Crystal; Symmetry; System; Functional; Remark; Result
In2GaAl3Sb6; P-4m2; neutral native Al interstitial (Al_i), 24-atom cell; WC; doubtful; "net magnetic moment of the simulation cell (spin only) 0.234 μB; highest spin magnetic moment among all atomic sites 0.062 μB"
K2SrCr2O8; R-3m; neutral K vacancy (V_K), 26-atom cell; DFT (r2SCAN); -; "net magnetic moment of the simulation cell (spin only) 0.994 μB; highest spin magnetic moment among all atomic sites 0.220 μB"
CrRhPt14; P4/mmm; neutral Pt vacancy (V_Pt) (site 1 of 5), 32-atom cell; DFT (PBEsol); doubtful; net magnetic moment of the simulation cell (spin only) 2.569 μB
SrWO4 (strontium tungstate); C2/c; Al-on-W substitution (Al_W), 1 in 4; mBEEF; -; "net magnetic moment of the simulation cell (spin only) 3 μB; highest spin magnetic moment among all atomic sites 0.608 μB"
Cs2ZrSe3; Cmcm; Nb-on-Zr substitution (Nb_Zr), 1 in 4; DFT-LDA; -; "net magnetic moment of the simulation cell (spin only) 1 μB; highest spin magnetic moment among all atomic sites 0.503 μB"
ScVO3; Pnma; neutral O vacancy (Vac_O) (site 2 of 2), 40-atom cell; r2SCAN+rVV10; -; "net magnetic moment of the simulation cell (spin only) 16 μB; highest spin magnetic moment among all atomic sites 1.599 μB"
BaAlBO3F2; P-62c; Hg-on-Al substitution (Hg_Al), 1 in 6; mBEEF; -; "net magnetic moment of the simulation cell (spin only) 1 μB; highest spin magnetic moment among all atomic sites 0.182 μB"
CsRbAuP; Amm2; Ge-on-P substitution (Ge_P) (6-fold site), 1 in 8; AK13; -; "net magnetic moment of the simulation cell (spin only) 1 μB; highest spin magnetic moment among all atomic sites 0.254 μB"
NiAs-type magnesium selenide; -; neutral Mg vacancy (V_Mg), 36-atom cell; DFT-LDA; doubtful: the moment doesn't fit the electron count, so bands are partly filled on this k-mesh; "net magnetic moment of the simulation cell (spin only) 0.793 μB; highest spin magnetic moment among all atomic sites 0.062 μB"
Ca2MgO3; P-3m1; Ga substituting for Mg, 1 in 4; WC; doubtful: the moment doesn't fit the electron count, so bands are partly filled on this k-mesh; "net magnetic moment of the simulation cell (spin only) 0.846 μB; highest spin magnetic moment among all atomic sites 0.270 μB"
ordered Zr0.75Ti0.25O2; P-43m; Bi-on-Ti substitution (Bi_Ti), 1 in 4; DFT (r2SCAN); -; "net magnetic moment of the simulation cell (spin only) 1 μB; highest spin magnetic moment among all atomic sites 0.157 μB"
Pb6S5Te; P-3m1; neutral Pb vacancy (V_Pb) (site 2 of 3), 36-atom cell; AM05; doubtful: the moment doesn't fit the electron count, so bands are partly filled on this k-mesh; "net magnetic moment of the simulation cell (spin only) 1.503 μB; highest spin magnetic moment among all atomic sites 0.080 μB"
CdSnSCl2; Cmcm; O-on-Cl substitution (O_Cl), 1 in 12; r2SCAN+rVV10; -; "net magnetic moment of the simulation cell (spin only) 1 μB; highest spin magnetic moment among all atomic sites 0.142 μB"
scheelite-type CaMoO4; I41/a; Co substituting for Mo, 1 in 4; DFT (r2SCAN); -; "net magnetic moment of the simulation cell (spin only) 3 μB; highest spin magnetic moment among all atomic sites 1.662 μB"
SrSnF6; R-3; neutral F vacancy, 32-atom cell; DFT (r2SCAN); -; net magnetic moment of the simulation cell (spin only) 1 μB
Cd4MnSe4Te; I-4; I-on-Te substitution (I_Te), 1 in 4; r2SCAN+rVV10; doubtful: the moment doesn't fit the electron count, so bands are partly filled on this k-mesh; "net magnetic moment of the simulation cell (spin only) 19.25 μB; highest spin magnetic moment among all atomic sites 4.413 μB"
K2AsHF6; P1; neutral F vacancy (site 5 of 6), 30-atom cell; DFT (PBEsol); -; "net magnetic moment of the simulation cell (spin only) 1 μB; highest spin magnetic moment among all atomic sites 0.216 μB"
MnZnSnSe4; Imma; Li-on-Zn substitution (Li_Zn), 1 in 4; hybrid DFT (HSE06); -; "net magnetic moment of the simulation cell (spin only) 18.51 μB; highest spin magnetic moment among all atomic sites 4.491 μB"
SnCr2Te4; I41/amd; neutral Te vacancy (V_Te), 28-atom cell; DFT (PBEsol); -; "net magnetic moment of the simulation cell (spin only) 26.01 μB; highest spin magnetic moment among all atomic sites 3.435 μB"
H-type lanthanum disilicate; -; neutral La vacancy (V_La) (site 2 of 4), 44-atom cell; DFT-LDA; -; "net magnetic moment of the simulation cell (spin only) 3.001 μB; highest spin magnetic moment among all atomic sites 0.468 μB"
K2H6PbO6; R-3; P-on-O substitution (P_O), 1 in 24; DFT (PBEsol); -; net magnetic moment of the simulation cell (spin only) 1 μB
SrRuFeO6; P312; Mn substituting for Fe, 1 in 6; DFT (PBEsol); doubtful: a reported test of magnetic order or of stability may not show what is said of it; net magnetic moment of the simulation cell (spin only) 7 μB
BaPb2S3; P-3m1; neutral Pb on the S site (Pb_S) (next to 6 Pb), 24-atom cell; DFT (r2SCAN); -; net magnetic moment of the simulation cell (spin only) 2 μB
NiZnGeO4; Cmcm; S-on-O substitution (S_O) (2-fold site), 1 in 16; r2SCAN+rVV10; not the ground state; "net magnetic moment of the simulation cell (spin only) 8 μB; highest spin magnetic moment among all atomic sites 1.704 μB"
SrPuO4; R-3m; neutral Pu on the Sr site (Pu_Sr), 24-atom cell; N12; -; "net magnetic moment of the simulation cell (spin only) 14 μB; highest spin magnetic moment among all atomic sites 3.667 μB"
Ra2TeF2; I4/mmm; Sb substituting for Te, 1 in 5; r2SCAN+D3(BJ)-ATM; -; "net magnetic moment of the simulation cell (spin only) 1 μB; highest spin magnetic moment among all atomic sites 0.587 μB"
Na2LiIrCl6; R3; neutral native Na interstitial (Na_i), 40-atom cell; optB86b-vdW+U; -; "net magnetic moment of the simulation cell (spin only) 0.996 μB; highest spin magnetic moment among all atomic sites 0.213 μB"
gurimite (barium orthovanadate); -; Lu-on-vanadium substitution (Lu_V), 1 in 4; EV93; doubtful: the moment doesn't fit the electron count, so bands are partly filled on this k-mesh; "net magnetic moment of the simulation cell (spin only) 0.897 μB; highest spin magnetic moment among all atomic sites 0.563 μB"
KP2BiS6; P21; Br-on-S substitution (Br_S) (site 2 of 6), 1 in 24; MS-PBEl; -; "net magnetic moment of the simulation cell (spin only) 0.999 μB; highest spin magnetic moment among all atomic sites 0.224 μB"
Cu4CrSe4; I-42m; In substituting for Cr, 1 in 4; HSE12; -; "net magnetic moment of the simulation cell (spin only) 5.036 μB; highest spin magnetic moment among all atomic sites 3.181 μB"
ScInGa2O6; Cm; N-on-O substitution (N_O) (next to 3 Ga), 1 in 18; SCAN+rVV10; -; "net magnetic moment of the simulation cell (spin only) 1 μB; highest spin magnetic moment among all atomic sites 0.626 μB"
X1-LSO; -; Co-on-Si substitution (Co_Si), 1 in 4; r2SCAN+rVV10; -; "net magnetic moment of the simulation cell (spin only) 5 μB; highest spin magnetic moment among all atomic sites 3.055 μB"